First-principles data

[PBE] −2.4%-strained GaN with In in channel plane 3, separated from the TiC overlayer by 13 ML of AlN (remark: planes in order from the GaN): sheet density = 16.7 10¹²/cm², mean barrier height = 2.42 eV, least buckling of a nitride plane = 0.61 Å, depth of the electron gas = 6.00 Å, subband splitting = 1.15 eV
[PBE] NbN on nitride planes Al·Al·Al·Al·Ga·Al·Ga·Al·Ga·Al on GaN at −2.4% strain, In in channel plane 3 (remark: planes in order from the GaN): sheet density = 13.2 10¹²/cm², mean barrier height = 1.55 eV, least buckling of a nitride plane = 0.61 Å, depth of the electron gas = 6.01 Å, subband splitting = 1.14 eV
[PBE] TiN contact on −1.3%-strained GaN with a 10 ML AlN interlayer and In in channel plane 2 (remark: planes in order from the GaN): sheet density = 23.2 10¹²/cm², least buckling of a nitride plane = 0.59 Å, depth of the electron gas = 3.78 Å, subband splitting = 0.950 eV
[DFT-PBEsol] +0%-strained GaN channel containing indium in plane 5, under an 11 ML aluminum nitride barrier capped with NbC (remark: planes in order from the GaN): sheet density = 19.7 10¹²/cm², mean barrier height = 1.97 eV, least buckling of a nitride plane = 0.56 Å, depth of the electron gas = 9.65 Å, subband splitting = 0.865 eV
[PBE] Zr on nitride planes Al·Al·Al·Al·Al·Al·Ga·Ga·Ga on GaN at −2% strain, In in channel plane 2 (remark: planes in order from the GaN): sheet density = 8.98 10¹²/cm², mean barrier height = 1.77 eV, least buckling of a nitride plane = 0.61 Å, depth of the electron gas = 3.86 Å, subband splitting = 0.978 eV
[PBE] Ti on nitride planes Al·Al·Ga·Al·Ga·Al·Al·Al on GaN at −2.1% strain, In in channel plane 2 (remark: planes in order from the GaN): sheet density = 12.6 10¹²/cm², mean barrier height = 1.32 eV, depth of the electron gas = 3.72 Å, subband splitting = 1.01 eV
[DFT-PBEsol] Hf on nitride planes Al·Ga·Al·Al·Ga·Al·Al·Ga·Al·Al on GaN at −1% strain, In in channel plane 2 (remark: planes in order from the GaN): sheet density = 15.6 10¹²/cm², mean barrier height = 1.12 eV, least buckling of a nitride plane = 0.58 Å, depth of the electron gas = 3.35 Å, subband splitting = 0.954 eV